Calculated properties

We ran rev-vdW-DF2//r²SCAN+rVV10 on trimethylgallium adsorbed on a full inhibitor layer of (dimethylamino)trimethylsilane (bound by SiMe3(NMe2) + H* → SiC3H9* + C2H7N; 2.5 per nm²), less one molecule per cell, on amorphous HfO2 with 6.7 OH per nm² (1.19 nm² cell) (remark: not checked against measurements; one patch of a glass that a learned potential made) and found that its molecular ΔE_ads (negative for binding) is -0.83 eV.
We ran r²SCAN+rVV10 on Mo(CO)6 adsorbed on a full inhibitor layer of trimethoxy(phenyl)silane (bound by SiPh(OMe)3 → SiC8H11O2* + CH3O*; 1.1 per nm²), less one molecule per cell, on clean TiN(100) (slab cell with a surface area of 1.78 nm²) (remark: not checked against measurements; its electronic state is in doubt) and found that its molecular ΔE_ads (negative for binding) is -1.98 eV.